Q: What does r2SCAN, against HSE06's band edges give for Cu substituting for Zn (Cu(Zn)) in ZnAlPS in Pmn21?
A: The Cu acceptor level above the valence band maximum is 0.95 eV and the ionization energy of the deepest defect level, measured from the nearer band edge is 0.95 eV.